DFT results

| compound | space group | case | functional | average DOS within approximately ±0.2 eV of the Fermi level [states/eV per atom] |
|---|---|---|---|---|
| (001)-oriented Ga4Au2Sc3 surface | C2/m | film thickness 7.3 Å | r²SCAN | 0.499 |